Calculated properties

crystal, space group, case, theory, remark, incompressibility [GPa]
Co2WGe2, No. 139, -, HSE06, -, 223
In3CuAl3Ge2, No. 189, -, MACE-MPA-0 (machine-learned potential), -, 57
C6H6INO, No. 4, -, HSE06+D3(BJ), -, 12
Al5AsSb4, No. 82, -, PBEsol, -, 57
Ni7Al, No. 139, -, EAM (force field), -, 148
Zr6NiIn2, No. 189, -, SevenNet-l3i5 (machine-learned potential), -, 94
HfPd3Te2Se6, No. 1, -, PET-OMAD-S (machine-learned potential), -, 51
Lu2TaNbO8, No. 3, -, SevenNet-0 (machine-learned potential), doubtful: it relaxed to a cell whose proportions differ from the given one's by over 8%, 116
MgCdS2, No. 26, -, PBEsol, -, 60
Ni12AlSb3, No. 123, using the Ni12AlAs3 cell parameters, r²SCAN, -, 290
VPt3, No. 221, -, MEAM (force field), -, 284
Cr8Co, I4/mmm, -, MACE-MPA-0 (machine-learned potential), -, 177
Ba2CoPtN, No. 123, -, r²SCAN, not the ground state; doubtful, 73
Ca3Ag2AsP3, Cm, -, PET-OMAD-S (machine-learned potential), -, 59
Hf5In2N3, R-3m, -, PET-OMat-S (machine-learned potential), -, 154
Zr2BC, Cmcm, -, PBEsol, -, 205
NiCd3, No. 221, -, PBEsol, -, 99
KLiInAs, No. 160, -, MACE-MPA-0 (machine-learned potential), -, 21
half-Heusler ErNiBi, F-43m, -, r²SCAN, -, 86
Ti4CrMoFe2, No. 123, -, r²SCAN, "doubtful: the cells may be in different spin or electronic states, so their differences needn't come from the stated change", 188
Nb5O2, No. 139, -, r2SCAN+D3(BJ), -, 224
MgInAlTe4, No. 82, -, PET-OMAD-S (machine-learned potential), -, 21
Zn2Ni12CuAg, No. 65, -, SevenNet-0 (machine-learned potential), -, 179
Mn3Co5Pd2, No. 156, -, PET-OMat-S (machine-learned potential), -, 166